Calculated properties

Q: What does r2SCAN+rVV10 give for amorphous Si17.6Al9.5P6.8O66.2 (remark: a learned potential made the glass)?
A: The mean Born effective charge of aluminum is 2.70 e, the mean Born effective charge of oxygen is -1.58 e, the mean Born effective charge of phosphorus is 3.45 e and the mean Born effective charge of silicon is 3.17 e.

Task: estimate the r2SCAN+rVV10 result for amorphous Hf17.7Si8.3Y6.6La2.1O65.2 (remark: a learned potential made the glass).
Answer: mean Born effective charge of hafnium 4.81 e, mean Born effective charge of lanthanum 4.17 e, mean Born effective charge of oxygen -2.27 e, mean Born effective charge of silicon 3.38 e and mean Born effective charge of yttrium 3.84 e

Q: What does r2SCAN+rVV10 give for amorphous Al16.6Hf11.6Si7.9O63.9 (remark: a learned potential made the glass)?
A: The mean Born effective charge of aluminum is 2.88 e, the mean Born effective charge of hafnium is 4.54 e, the mean Born effective charge of oxygen is -2.00 e and the mean Born effective charge of silicon is 3.39 e.

Q: What does r2SCAN+rVV10 give for amorphous Hf33.8Lu3.6Sr2.4O30.1N30.1 (remark: a learned potential made the glass)?
A: The mean Born effective charge of hafnium is 4.77 e, the mean Born effective charge of lutetium is 3.77 e, the mean Born effective charge of nitrogen is -3.31 e, the mean Born effective charge of oxygen is -2.69 e and the mean Born effective charge of strontium is 2.74 e.

Task: estimate the r2SCAN+rVV10 result for amorphous Zn22.7Mg14.2In5.7Ga4.7O52.6 (remark: a learned potential made the glass).
Answer: mean Born effective charge of gallium 2.72 e, mean Born effective charge of indium 3.06 e, mean Born effective charge of magnesium 2.01 e, mean Born effective charge of oxygen -2.00 e and mean Born effective charge of zinc 2.04 e

Task: estimate the r2SCAN+rVV10 result for amorphous Ta16.5Si3.1Te11O69.4 (remark: a learned potential made the glass).
Answer: mean Born effective charge of oxygen -2.34 e, mean Born effective charge of silicon 4.02 e, mean Born effective charge of tantalum 6.27 e and mean Born effective charge of tellurium 4.23 e

Q: What does r2SCAN+rVV10 give for amorphous Sn21.4Zn14.5Zr2.3O61.8 (remark: a learned potential made the glass)?
A: The mean Born effective charge of oxygen is -2.11 e, the mean Born effective charge of tin is 4.06 e, the mean Born effective charge of zinc is 2.22 e and the mean Born effective charge of zirconium is 4.98 e.

Task: estimate the r2SCAN+rVV10 result for amorphous Hf20.6Y14.5Al3.1O50N11.7 (remark: a learned potential made the glass).
Answer: mean Born effective charge of aluminum 2.83 e, mean Born effective charge of hafnium 4.58 e, mean Born effective charge of nitrogen -3.01 e, mean Born effective charge of oxygen -2.48 e and mean Born effective charge of yttrium 3.85 e

Task: estimate the r2SCAN+rVV10 result for amorphous SnO2 (remark: a learned potential made the glass).
Answer: mean Born effective charge of oxygen -2.05 e and mean Born effective charge of tin 4.11 e

Q: What does r2SCAN+rVV10 give for amorphous Al20Y11.2Sc5.2La3.6O60 (remark: a learned potential made the glass)?
A: The mean Born effective charge of aluminum is 2.71 e, the mean Born effective charge of lanthanum is 4.00 e, the mean Born effective charge of oxygen is -2.13 e, the mean Born effective charge of scandium is 3.50 e and the mean Born effective charge of yttrium is 3.66 e.

Task: estimate the r2SCAN+rVV10 result for amorphous Si25.7Al6.3Mg5.5Ca4.6O31.8N26.1 (remark: a learned potential made the glass).
Answer: mean Born effective charge of aluminum 2.71 e, mean Born effective charge of calcium 2.44 e, mean Born effective charge of magnesium 2.07 e, mean Born effective charge of nitrogen -2.24 e, mean Born effective charge of oxygen -1.90 e and mean Born effective charge of silicon 3.09 e

Task: estimate the r2SCAN+rVV10 result for amorphous Hf26.1Mg12.9O53.1N7.9 (remark: a learned potential made the glass).
Answer: mean Born effective charge of hafnium 4.82 e, mean Born effective charge of magnesium 2.11 e, mean Born effective charge of nitrogen -2.99 e and mean Born effective charge of oxygen -2.43 e

Task: estimate the r2SCAN+rVV10 result for amorphous Hf26.2Ta4.9La1.6O67.2 (remark: a learned potential made the glass).
Answer: mean Born effective charge of hafnium 5.02 e, mean Born effective charge of lanthanum 4.40 e, mean Born effective charge of oxygen -2.50 e and mean Born effective charge of tantalum 5.89 e

Q: What does r2SCAN+rVV10 give for amorphous germanium-silicon-tellurium (12 at.% Ge, 30 at.% Si and 58 at.% Te) (remark: a learned potential made the glass)?
A: The mean Born effective charge of germanium is 1.57 e, the mean Born effective charge of silicon is 1.40 e and the mean Born effective charge of tellurium is -1.12 e.

Q: What does r2SCAN+rVV10 give for amorphous Si22.7Y14.5O54N8.8 (remark: a learned potential made the glass)?
A: The mean Born effective charge of nitrogen is -2.26 e, the mean Born effective charge of oxygen is -1.97 e, the mean Born effective charge of silicon is 3.22 e and the mean Born effective charge of yttrium is 3.69 e.

Q: What does r2SCAN+rVV10 give for amorphous Si40Al31Ti19B10 oxide (remark: a learned potential made the glass)?
A: The mean Born effective charge of aluminum is 2.88 e, the mean Born effective charge of boron is 2.35 e, the mean Born effective charge of oxygen is -1.83 e, the mean Born effective charge of silicon is 3.39 e and the mean Born effective charge of titanium is 4.09 e.

Q: What does r2SCAN+rVV10 give for amorphous B18.8Si18.8O56.2N6.2 (remark: a learned potential made the glass; the cells have voids)?
A: The mean Born effective charge of boron is 2.17 e, the mean Born effective charge of nitrogen is -1.83 e, the mean Born effective charge of oxygen is -1.60 e and the mean Born effective charge of silicon is 3.24 e.

Q: What does r2SCAN+rVV10 give for amorphous Hf26.9Zr5.1Ba2O66 (remark: a learned potential made the glass)?
A: The mean Born effective charge of barium is 2.92 e, the mean Born effective charge of hafnium is 4.95 e, the mean Born effective charge of oxygen is -2.50 e and the mean Born effective charge of zirconium is 5.05 e.

Q: What does r2SCAN+rVV10 give for amorphous silicon-arsenic-selenium (15 at.% Si, 6 at.% As and 79 at.% Se) (remark: a learned potential made the glass)?
A: The mean Born effective charge of arsenic is 1.66 e, the mean Born effective charge of selenium is -0.55 e and the mean Born effective charge of silicon is 2.27 e.

Task: estimate the r2SCAN+rVV10 result for amorphous Zr30.8La3O66.2 (remark: a learned potential made the glass).
Answer: mean Born effective charge of lanthanum 4.37 e, mean Born effective charge of oxygen -2.60 e and mean Born effective charge of zirconium 5.16 e

Q: What does r2SCAN+rVV10 give for amorphous Al22.5P6.3B5.2Si3O63.1 (remark: a learned potential made the glass)?
A: The mean Born effective charge of aluminum is 2.81 e, the mean Born effective charge of boron is 2.19 e, the mean Born effective charge of oxygen is -1.68 e, the mean Born effective charge of phosphorus is 3.53 e and the mean Born effective charge of silicon is 3.13 e.

Q: What does r2SCAN+rVV10 give for amorphous Sn74In15Zn11 oxide (remark: a learned potential made the glass)?
A: The mean Born effective charge of indium is 3.37 e, the mean Born effective charge of oxygen is -2.09 e, the mean Born effective charge of tin is 4.10 e and the mean Born effective charge of zinc is 2.29 e.

Q: What does r2SCAN+rVV10 give for amorphous In28.1Hf8Sn1.9O62 (remark: a learned potential made the glass)?
A: The mean Born effective charge of hafnium is 4.85 e, the mean Born effective charge of indium is 3.30 e, the mean Born effective charge of oxygen is -2.24 e and the mean Born effective charge of tin is 4.00 e.

Task: estimate the r2SCAN+rVV10 result for a-Si0.68Ca0.25Zr0.07O1.622N0.085 (remark: a learned potential made the glass).
Answer: mean Born effective charge of calcium 2.38 e, mean Born effective charge of nitrogen -2.06 e, mean Born effective charge of oxygen -1.78 e, mean Born effective charge of silicon 3.17 e and mean Born effective charge of zirconium 4.34 e

Task: estimate the r2SCAN+rVV10 result for an amorphous solid of 70.0% TeO2, 30.0% B2O3 by moles (remark: a learned potential made the glass).
Answer: mean Born effective charge of boron 2.54 e, mean Born effective charge of oxygen -1.94 e and mean Born effective charge of tellurium 4.18 e

Task: estimate the r2SCAN+rVV10 result for amorphous Zn28.2In7.9Sn7.9O55.9 (remark: a learned potential made the glass).
Answer: mean Born effective charge of indium 3.22 e, mean Born effective charge of oxygen -2.09 e, mean Born effective charge of tin 3.94 e and mean Born effective charge of zinc 2.15 e

Q: What does r2SCAN+rVV10 give for amorphous Nb2O5 (remark: a learned potential made the glass; the cells have voids)?
A: The mean Born effective charge of niobium is 6.33 e and the mean Born effective charge of oxygen is -2.53 e.

Q: What does r2SCAN+rVV10 give for amorphous Zr24Si9.3O66.7 (remark: a learned potential made the glass)?
A: The mean Born effective charge of oxygen is -2.31 e, the mean Born effective charge of silicon is 3.56 e and the mean Born effective charge of zirconium is 5.01 e.

Q: What does r2SCAN+rVV10 give for amorphous La58Hf42 oxynitride with 30% N (remark: a learned potential made the glass)?
A: The mean Born effective charge of hafnium is 4.45 e, the mean Born effective charge of lanthanum is 4.13 e, the mean Born effective charge of nitrogen is -3.26 e and the mean Born effective charge of oxygen is -2.71 e.

Task: estimate the r2SCAN+rVV10 result for amorphous Zn46In35Sn19 oxide (remark: a learned potential made the glass).
Answer: mean Born effective charge of indium 3.25 e, mean Born effective charge of oxygen -2.12 e, mean Born effective charge of tin 3.97 e and mean Born effective charge of zinc 2.16 e

Task: estimate the r2SCAN+rVV10 result for amorphous Si22.2Zr9.5Al7.9O30.2N30.2 (remark: a learned potential made the glass).
Answer: mean Born effective charge of aluminum 2.89 e, mean Born effective charge of nitrogen -2.52 e, mean Born effective charge of oxygen -2.13 e, mean Born effective charge of silicon 3.33 e and mean Born effective charge of zirconium 4.56 e

Task: estimate the r2SCAN+rVV10 result for amorphous Hf26.2La6.5Si1.7O65.6 (remark: a learned potential made the glass).
Answer: mean Born effective charge of hafnium 4.92 e, mean Born effective charge of lanthanum 4.29 e, mean Born effective charge of oxygen -2.47 e and mean Born effective charge of silicon 3.48 e